Computed values

Compound; Symmetry; Case; Theory; Result; expt.
magnesium nitride; P-3m1; -; HSE06; formation enthalpy -0.7 eV/atom; Mg3N2 (Ia-3): formation enthalpy = -463.2 kJ/mol (298 K)
Tl5BiGe2I12; R3; -; HSE06; calculated minimum direct band gap 2.46 eV; -
TaSe2Br2; C2/m; start: r²SCAN; G0W0@r2SCAN; "minimum direct gap from r²SCAN-based G₀W₀ 1.83 eV; energy of the minimum direct gap above Eg in r²SCAN-based G₀W₀ 0.10 eV"; -
BaCaBe4As4; P-3m1; -; GW (G0W0@r2SCAN); calculated band gap Eg 0.8 eV; -
lanthanum oxytelluride; I4/mmm; -; r2SCAN+rVV10; E_compound − E_competing phases -220 meV/atom; -
Ho2CF2; P-3m1; -; r2SCAN; B0 133 GPa; -
K2HgIn6; P-3m1; -; r2SCAN; formation enthalpy -0.2 eV/atom; -
lithium magnesium nitride; P4/nmm; -; rev-vdW-DF2; formation enthalpy -0.6 eV/atom; -
RbZn4SbP2; R-3m; -; r2SCAN; magnetization M 0.0 μ_B/atom; -
LiSbP2Se6; R-3; -; r2SCAN; "ε∞ 7.80; wavenumber of the lowest optical phonon at the Γ point 16 cm-1; highest phonon frequency at Γ with the non-analytical term correction 479 cm-1"; -
LiAlAs2O7; C2; -; HSE06; "calculated minimum direct band gap 5.73 eV; density 4.13 g/cm^3; E_compound − E_competing phases 4 meV/atom"; LiAlAs2O7 (monoclinic): density = 4.146 g/cm³ (calculated from lattice parameters, X-ray)
Cs2SrCl4; Pbam; -; r2SCAN+rVV10; cell volume per atom 37 Å^3/atom; -
AlO(OH); Pmn21; -; HSE06; calculated minimum direct band gap 7.97 eV; -
HfBe2H; P-6m2; -; rev-vdW-DF2; formation enthalpy -0.3 eV/atom; -
BiSbCl4; P1; -; HSE06; calculated minimum direct band gap 2.06 eV; -
Cu3In7Sn2S16; Pmm2; -; r2SCAN; "density 4.82 g/cm^3; E_compound − E_competing phases 10 meV/atom; E_coh per atom 3.59 eV/atom"; -